First-principles data

Formula, Symmetry, Case, Theory, Mean distance from Co to its 7 nearest neighbours [Å]
FeCoNi2B4, Pmm2, 1 + 1 superlattice, DFT-LDA, 2.097